Simulation summary

- LaIrNi2 (R3m): SOGGA near-Fermi-level density of states (DOS, window half-width ≈ 0.4 eV) 0.875 states/eV per atom
- Sr2FeAlO6 (P4/mmm), Si substituting for Al, 1 in 4: PBEsol (remark: doubtful) near-Fermi-level density of states (DOS, window half-width ≈ 0.4 eV) 0.266 states/eV per atom, spin polarization near EF -7.02 %, net spin magnetic moment per cell 13.37 μB
- Ru-Ni-Cu compound Ru₃Ni₂Cu (C2): v2-sregTM near-Fermi-level density of states (DOS, window half-width ≈ 0.4 eV) 1.240 states/eV per atom
- Ti-Al compound Ti₄Al₃ (Cmmm), zinc substituting for aluminum, substitution level 1/12: AM05 near-Fermi-level density of states (DOS, window half-width ≈ 0.4 eV) 0.734 states/eV per atom
- Zr4FeNi (I422), Li substituting for Ni, 1 in 4: HISS (remark: doubtful: the cell isn't fully relaxed) near-Fermi-level density of states (DOS, window half-width ≈ 0.4 eV) 0.665 states/eV per atom
- Sc₄SnC₂Se (P6̄m2), neutral selenium on the tin site, 32-site supercell: LDA near-Fermi-level density of states (DOS, window half-width ≈ 0.4 eV) 0.243 states/eV per atom
- LTO La₂NiO₄, phosphorus substituting for oxygen (next to 2 Ni), x_P = 6.25%: BEEF-vdW near-Fermi-level density of states (DOS, window half-width ≈ 0.4 eV) 0.286 states/eV per atom, spin polarization near EF -26.46 %, net spin magnetic moment per cell 3.584 μB, maximum spin magnetic moment on a single atom 1.163 μB
- Nb₃Zr₃GeSi₂ (P6̄2m): optB88-vdW near-Fermi-level density of states (DOS, window half-width ≈ 0.4 eV) 0.647 states/eV per atom